| formula | space group | case | functional | density of states within about 0.4 eV of the Fermi level [states/eV per atom] |
|---|---|---|---|---|
| Zn$_{3}$PtSc$_{3}$Si$_{2}$ | P31m | neutral xenon in an interstitial position ($\mathrm{Xe_{i}}$), cell size N$_{atoms}$ = 27 | optB88-vdW | 0.390 |
| V$_{2}$Nb$_{2}$C$_{3}$ | R3m | boron incorporated on the carbon sublattice ($\mathrm{B_{C}}$) (site 1 of 3), 1 out of 12 | HSE06 | 0.407 |